Calculated properties

| Crystal | Space group | Method | L* (CIELAB colour) | a* | b* | Colour coordinate C* (CIELAB) |
|---|---|---|---|---|---|---|
| Zr3RhCu2 | Cmmm, orthorhombic | r2SCAN meta-GGA | 79 | 1 | 18 | 18 |
| Zr5AuZn4 | P4/mmm, tetragonal | r2SCAN meta-GGA | 79 | -2 | 4 | 4 |
| WNi6Al | P4/mmm, tetragonal | r2SCAN meta-GGA | 83 | 3 | 0.00 | 3 |
| V2RuN | R3m, rhombohedral | r2SCAN meta-GGA | 86 | 1 | 0.00 | 2 |
| Ba4RhAg2 | C2/m | r2SCAN meta-GGA | 75 | 0.00 | 0.00 | 0.00 |
| TiMoB | Cmcm | r2SCAN meta-GGA | 79 | 0.00 | 2 | 2 |
| YV2Co2 | I4/mmm | r2SCAN meta-GGA | 78 | 1 | -4 | 4 |
| Mg5Rh6Bi | Cmmm, orthorhombic | r2SCAN meta-GGA | 79 | 1 | 3 | 3 |
| BaIrSb2 | R-3m, rhombohedral | r2SCAN+rVV10 | 68 | -4 | 1 | 4 |
| BaCuZnGa2 | I-4m2, tetragonal | r2SCAN meta-GGA | 77 | 5 | 0.00 | 5 |
| Ca2RhCuSn4 | Amm2 | r2SCAN meta-GGA | 76 | 0.00 | 0.00 | 0.00 |
| Ni2AuSn4 | R-3m, rhombohedral | r2SCAN meta-GGA | 82 | -1 | -3 | 3 |
| Ti2PdPt2 | P4/mbm | r2SCAN meta-GGA | 77 | 0.00 | 3 | 3 |
| ScRuIrIn | Pmmm, orthorhombic | r2SCAN meta-GGA | 75 | -1 | 4 | 4 |
| Ca2Ni4GeSi | P-3m1, trigonal | r2SCAN meta-GGA | 73 | 7 | -5 | 9 |
| La4Sb2PTe | P2/m | r2SCAN+rVV10 | 65 | -2 | -2 | 3 |